DFT results

r²SCAN run on ZnMnO3 in R3c finished: largest site-resolved magnetic moment = 2.47 μ_B, μ_0M_s = 0.00 T, energy by which FM order is favored over the best competing order = -5 meV per magnetic atom